| compound | space group | functional | average interband ε₂ between 800 and 2500 nm |
|---|---|---|---|
| La2RhCu3As4 | P-4m2 | DFT-r2SCAN | 27 |
| Zr3Ir2In3 | P-62m | DFT-r2SCAN | 42 |
| U2RuGa8 | P4/mmm | DFT-r2SCAN | 37 |
| Ca2PdPt4Sn3 | P-4m2 | DFT-r2SCAN | 38 |
| PdVSe5 | Cmcm | r2SCAN+rVV10 | 21 |
| BaLaRh2In4 | Amm2 | DFT-r2SCAN | 26 |
| V2Co3Si | P63/mmc | DFT-r2SCAN | 44 |
| Mn4Zn5 | I4/mmm | DFT-r2SCAN | 33 |